DFT results

Crystal	Symmetry	Method	Result
BaSrAg	C2/m	r2SCAN meta-GGA	ρλ product along the least favorable axis 61.5 ×10⁻¹⁶ Ω m²
La4GeP2	Cmcm	r2SCAN+rVV10	ρλ product along the least favorable axis 501 ×10⁻¹⁶ Ω m²
Ba6RhO2	C2/m	r2SCAN+rVV10	ρλ product along the least favorable axis 517 ×10⁻¹⁶ Ω m²
Sr4Zn3	R-3m	r2SCAN meta-GGA	ρλ product along the least favorable axis 45.5 ×10⁻¹⁶ Ω m²
Ba2Sr6Ca	C2/m	r2SCAN meta-GGA	ρλ product along the least favorable axis 540 ×10⁻¹⁶ Ω m²; spin polarisation of the current -43 %
Y3RuSi3	C2/m	r2SCAN meta-GGA	ρλ product along the least favorable axis 55.2 ×10⁻¹⁶ Ω m²
NiPd6Zn	P4/mmm	r2SCAN meta-GGA	ρλ product along the least favorable axis 8.92 ×10⁻¹⁶ Ω m²; spin polarisation of the current 35 %
Tm3Co11B4	P6/mmm	r2SCAN meta-GGA	ρλ product along the least favorable axis 21.8 ×10⁻¹⁶ Ω m²; spin polarisation of the current 43 %
Sr2Ga	I4/mmm	r2SCAN+rVV10	ρλ product along the least favorable axis 44.5 ×10⁻¹⁶ Ω m²
Ba6AgN3	P-1	r2SCAN+rVV10	ρλ product along the least favorable axis 420 ×10⁻¹⁶ Ω m²